Calculated properties

| crystal | space group | case | functional | remark | effective mass of electrons [m_0] | experiment |
|---|---|---|---|---|---|---|
| monoclinic AgAlSSe | Cc | - | GGA-PBE | - | 0.17 | - |
| laffittite (AgHgAsS$_{3}$) | - | +1% (001) biaxial strain, out-of-plane dimension fixed | PBE+D3 | - | 0.52 | - |
| trigonal Cu$_{2}$ScGaO$_{4}$ | P$\bar{3}$m1 | - | LDA+U | - | 0.44 | - |
| tetragonal Al$_{3}$As$_{2}$Sb | I$\bar{4}$m2 | uniaxially strained by +1.5% along [001], zero transverse strain | AM05 | - | 0.11 | - |
| cubic Rb$_{2}$KInF$_{6}$ | Fm$\bar{3}$m | +1.2% (001) biaxial strain | GGA-PBEsol | - | 0.55 | - |
| trigonal ordered MoSe$_{0.25}$Te$_{1.75}$ | P3m1 | uniaxially strained by -1% along [1$\bar{1}$00] | GGA-PBEsol | doubtful | 0.56 | - |
| orthorhombic MgZn$_{2}$Se$_{3}$ | Imm2 | uniaxially strained by +1.5% along [001] | WC | - | 0.13 | - |
| orthorhombic SbSBr | Pnma | +2% (010) biaxial strain, out-of-plane dimension fixed | PBE+D3 | - | 0.38 | - |
| LaYAl2O6 | I-42m | -4.5% uniaxial strain along [001], other dimensions held | optB86b-vdW | - | 0.63 | - |
| cubic SrF$_{2}$ | - | +1.6% (110) biaxial strain | GGA-PBE | - | 0.52 | - |
| Sc7InN8 | P2/m | +3% biaxial strain in the (001) plane | GGA-PBE | doubtful: the gap is so narrow that the bands may be inverted | 0.28 | - |
| tetragonal ordered SnZr$_{0.5}$Ti$_{0.5}$O$_{3}$ | P4/mmm | - | r²SCAN | doubtful | 0.79 | - |
| ordered MoS$_{0.5}$Se$_{1.5}$ | - | two-dimensional crystal, in-plane strain: +1.5%, biaxial | r²SCAN | - | 0.45 | - |
| cubic LiCaBi | F$\bar{4}$3m | - | GGA-PBEsol | - | 0.15 | - |
| delafossite CuRhO$_{2}$ | - | uniaxially strained by -1.6% along [1$\bar{1}$00] | r²SCAN | doubtful | 0.55 | - |
| monoclinic ordered Ge$_{0.4}$Si$_{0.6}$ | C2/m | +2% (001) biaxial strain | r²SCAN | - | 0.26 | - |
| As4P3Cl3 | Pc | - | PBEsol+D3 | - | 0.52 | - |
| orthorhombic Ba$_{3}$HfTi$_{2}$O$_{9}$ | Pmm2 | uniaxially strained by -1.6% along [010] | GGA-PBE | - | 0.83 | - |
| LiNbO2 | P63/mmc | at 3 GPa | PBE+SOC | - | 1.64 | - |
| delafossite CuAlO2 | R-3m | - | GGA-PBE | - | 0.68 | - |
| calcite-type GaBO$_{3}$ | R$\bar{3}$c | +2% (10$\bar{1}$0) biaxial strain | DFT-LDA | - | 0.58 | - |
| PbGe4Se3Te2 | R3m | +1.2% biaxial strain in the (0001) plane | optB88-vdW | - | 0.23 | - |
| Y2TaNbO8 | P2 | -1.5% uniaxial strain along [010] | GGA-PBE | - | 3.81 | - |
| alpha-Si$_{3}$N$_{4}$ | - | uniaxially strained by +1.5% along [1$\bar{1}$00], zero transverse strain | GFN1-xTB (tight binding) | - | 0.83 | Si3N4 (amorphous): electron mass 0.5 m_e (film, approximate value) |